First-principles data

Ca₅Sb₄ (#64) was studied in r2SCAN+rVV10, where its plasma energy equals 0.29 eV, its square root of the mean-square Fermi velocity equals 1.67 ×10⁵ m/s, its min. plasma freq. equals 0.13 eV, its ħω_p (max) equals 0.37 eV and its electrical resistivity times electron mean free path (ρ·λ) for transport along the best axis equals 733 ×10⁻¹⁶ Ω m². Within r2SCAN meta-GGA, Ta₂RhAu (#139) is found to have a plasma energy of 5.94 eV, a square root of the mean-square Fermi velocity of 6.16 ×10⁵ m/s, a ρλ of 9.14 ×10⁻¹⁶ Ω m², a min. plasma freq. of 5.92 eV, a ħω_p (max) of 5.98 eV and an electrical resistivity times electron mean free path (ρ·λ) for transport along the best axis of 9.11 ×10⁻¹⁶ Ω m². Mn₃C (#62) was studied in r2SCAN meta-GGA, where its plasma energy equals 2.40 eV, its square root of the mean-square Fermi velocity equals 2.17 ×10⁵ m/s, its ρλ equals 20.1 ×10⁻¹⁶ Ω m², its min. plasma freq. equals 2.32 eV, its ħω_p (max) equals 2.49 eV and its electrical resistivity times electron mean free path (ρ·λ) for transport along the best axis equals 19.6 ×10⁻¹⁶ Ω m². Within r2SCAN meta-GGA, Ca₅Pd₄In (#123) is found to have a plasma energy of 4.79 eV, a square root of the mean-square Fermi velocity of 7.27 ×10⁵ m/s, a ρλ of 17.0 ×10⁻¹⁶ Ω m², a min. plasma freq. of 4.62 eV, a ħω_p (max) of 5.13 eV and an electrical resistivity times electron mean free path (ρ·λ) for transport along the best axis of 13.7 ×10⁻¹⁶ Ω m². Within r2SCAN meta-GGA, Sr₄RhCu₃ (#25) is found to have a plasma energy of 3.12 eV, a square root of the mean-square Fermi velocity of 4.14 ×10⁵ m/s, a ρλ of 23.3 ×10⁻¹⁶ Ω m², a min. plasma freq. of 2.20 eV, a ħω_p (max) of 3.94 eV and an electrical resistivity times electron mean free path (ρ·λ) for transport along the best axis of 15.2 ×10⁻¹⁶ Ω m². Within r2SCAN meta-GGA, Ca₄PtAg₂ (#166) is found to have a plasma energy of 3.50 eV, a square root of the mean-square Fermi velocity of 5.07 ×10⁵ m/s, a ρλ of 22.0 ×10⁻¹⁶ Ω m², a min. plasma freq. of 3.29 eV, a ħω_p (max) of 3.60 eV and an electrical resistivity times electron mean free path (ρ·λ) for transport along the best axis of 20.6 ×10⁻¹⁶ Ω m². Within r2SCAN meta-GGA, SrZn₆Si₂ (#123) is found to have a plasma energy of 5.38 eV, a square root of the mean-square Fermi velocity of 9.82 ×10⁵ m/s, a ρλ of 17.6 ×10⁻¹⁶ Ω m², a min. plasma freq. of 5.08 eV, a ħω_p (max) of 5.95 eV and an electrical resistivity times electron mean free path (ρ·λ) for transport along the best axis of 15.0 ×10⁻¹⁶ Ω m². Within r2SCAN meta-GGA, Sr₅IrAu (#15) is found to have a plasma energy of 1.68 eV, a square root of the mean-square Fermi velocity of 2.90 ×10⁵ m/s, a ρλ of 56.2 ×10⁻¹⁶ Ω m², a min. plasma freq. of 1.40 eV, a ħω_p (max) of 1.88 eV and an electrical resistivity times electron mean free path (ρ·λ) for transport along the best axis of 44.6 ×10⁻¹⁶ Ω m². Within r2SCAN meta-GGA, Sc₂MgMo (#47) is found to have a plasma energy of 3.72 eV, a square root of the mean-square Fermi velocity of 3.25 ×10⁵ m/s, a ρλ of 12.5 ×10⁻¹⁶ Ω m², a min. plasma freq. of 3.39 eV, a ħω_p (max) of 4.04 eV and an electrical resistivity times electron mean free path (ρ·λ) for transport along the best axis of 10.9 ×10⁻¹⁶ Ω m². Within r2SCAN meta-GGA, BaIn₂Ga₂ (#139) is found to have a plasma energy of 3.91 eV, a square root of the mean-square Fermi velocity of 8.81 ×10⁵ m/s, a ρλ of 29.9 ×10⁻¹⁶ Ω m², a min. plasma freq. of 2.83 eV, a ħω_p (max) of 4.35 eV and an electrical resistivity times electron mean free path (ρ·λ) for transport along the best axis of 24.8 ×10⁻¹⁶ Ω m². Within r2SCAN meta-GGA, L12 Mn3Ge (Pm-3m) is found to have a plasma energy of 2.04 eV, a square root of the mean-square Fermi velocity of 2.09 ×10⁵ m/s and a ρλ of 26.4 ×10⁻¹⁶ Ω m². Sc₄FeSb (#15) was studied in r2SCAN meta-GGA, where its plasma energy equals 1.47 eV, its square root of the mean-square Fermi velocity equals 1.86 ×10⁵ m/s, its ρλ equals 45.0 ×10⁻¹⁶ Ω m², its min. plasma freq. equals 1.16 eV, its ħω_p (max) equals 1.81 eV and its electrical resistivity times electron mean free path (ρ·λ) for transport along the best axis equals 31.9 ×10⁻¹⁶ Ω m². Within r2SCAN+rVV10, CsRbAgCl₄ (#63) is found to have a plasma energy of 1.78 eV, a square root of the mean-square Fermi velocity of 3.10 ×10⁵ m/s, a ρλ of 56.6 ×10⁻¹⁶ Ω m², a min. plasma freq. of 0.30 eV, a ħω_p (max) of 2.20 eV and an electrical resistivity times electron mean free path (ρ·λ) for transport along the best axis of 36.7 ×10⁻¹⁶ Ω m². Within r2SCAN meta-GGA, Hf₂CoGe (#38) is found to have a plasma energy of 1.80 eV, a square root of the mean-square Fermi velocity of 2.03 ×10⁵ m/s, a ρλ of 33.7 ×10⁻¹⁶ Ω m², a min. plasma freq. of 1.69 eV, a ħω_p (max) of 1.95 eV and an electrical resistivity times electron mean free path (ρ·λ) for transport along the best axis of 30.6 ×10⁻¹⁶ Ω m². Within r2SCAN meta-GGA, La₂Pd₃PtSi₄ (#115) is found to have a plasma energy of 4.38 eV, a square root of the mean-square Fermi velocity of 5.03 ×10⁵ m/s, a ρλ of 13.7 ×10⁻¹⁶ Ω m², a min. plasma freq. of 2.64 eV, a ħω_p (max) of 5.03 eV and an electrical resistivity times electron mean free path (ρ·λ) for transport along the best axis of 10.6 ×10⁻¹⁶ Ω m². Within r2SCAN meta-GGA, Sc2CuSb (Amm2) is found to have a plasma energy of 3.04 eV, a square root of the mean-square Fermi velocity of 3.30 ×10⁵ m/s, a ρλ of 18.5 ×10⁻¹⁶ Ω m², a min. plasma freq. of 2.51 eV, a ħω_p (max) of 3.34 eV and an electrical resistivity times electron mean free path (ρ·λ) for transport along the best axis of 15.6 ×10⁻¹⁶ Ω m². Within r2SCAN meta-GGA, Hf4MnCu (P4/mmm) is found to have a plasma energy of 3.44 eV, a square root of the mean-square Fermi velocity of 3.63 ×10⁵ m/s, a ρλ of 16.3 ×10⁻¹⁶ Ω m², a min. plasma freq. of 2.40 eV, a ħω_p (max) of 3.86 eV and an electrical resistivity times electron mean free path (ρ·λ) for transport along the best axis of 12.8 ×10⁻¹⁶ Ω m². Within r2SCAN meta-GGA, Au2Al (Pnma) is found to have a plasma energy of 6.65 eV, a square root of the mean-square Fermi velocity of 11.4 ×10⁵ m/s, a ρλ of 13.5 ×10⁻¹⁶ Ω m², a min. plasma freq. of 5.65 eV, a ħω_p (max) of 7.33 eV and an electrical resistivity times electron mean free path (ρ·λ) for transport along the best axis of 11.2 ×10⁻¹⁶ Ω m². Within r2SCAN+rVV10, BaMgSnSb₂ (#36) is found to have a plasma energy of 1.38 eV, a square root of the mean-square Fermi velocity of 5.39 ×10⁵ m/s, a ρλ of 146 ×10⁻¹⁶ Ω m², a min. plasma freq. of 0.85 eV, a ħω_p (max) of 1.77 eV and an electrical resistivity times electron mean free path (ρ·λ) for transport along the best axis of 104 ×10⁻¹⁶ Ω m². Within r2SCAN meta-GGA, CoIr (Cm) is found to have a plasma energy of 4.81 eV, a square root of the mean-square Fermi velocity of 3.56 ×10⁵ m/s, a ρλ of 8.27 ×10⁻¹⁶ Ω m², a min. plasma freq. of 4.07 eV, a ħω_p (max) of 5.40 eV and an electrical resistivity times electron mean free path (ρ·λ) for transport along the best axis of 6.90 ×10⁻¹⁶ Ω m². Within r2SCAN+rVV10, Ta₄Pd₃Se₁₆ (#12) is found to have a plasma energy of 1.40 eV, a square root of the mean-square Fermi velocity of 2.67 ×10⁵ m/s, a ρλ of 77.5 ×10⁻¹⁶ Ω m², a min. plasma freq. of 0.57 eV, a ħω_p (max) of 2.05 eV and an electrical resistivity times electron mean free path (ρ·λ) for transport along the best axis of 44.2 ×10⁻¹⁶ Ω m². SrCa₂Ga₂ (#127) was studied in r2SCAN meta-GGA, where its plasma energy equals 3.18 eV, its square root of the mean-square Fermi velocity equals 4.37 ×10⁵ m/s, its ρλ equals 23.9 ×10⁻¹⁶ Ω m², its min. plasma freq. equals 2.36 eV, its ħω_p (max) equals 4.37 eV and its electrical resistivity times electron mean free path (ρ·λ) for transport along the best axis equals 13.0 ×10⁻¹⁶ Ω m². Within r2SCAN meta-GGA, LaCoIn₂ (#63) is found to have a plasma energy of 3.04 eV, a square root of the mean-square Fermi velocity of 4.61 ×10⁵ m/s, a ρλ of 26.0 ×10⁻¹⁶ Ω m², a min. plasma freq. of 2.79 eV, a ħω_p (max) of 3.20 eV and an electrical resistivity times electron mean free path (ρ·λ) for transport along the best axis of 24.5 ×10⁻¹⁶ Ω m². Within r2SCAN meta-GGA, TiMoGa (#139) is found to have a plasma energy of 4.71 eV, a square root of the mean-square Fermi velocity of 5.21 ×10⁵ m/s, a ρλ of 12.1 ×10⁻¹⁶ Ω m², a min. plasma freq. of 4.19 eV, a ħω_p (max) of 4.95 eV and an electrical resistivity times electron mean free path (ρ·λ) for transport along the best axis of 11.6 ×10⁻¹⁶ Ω m².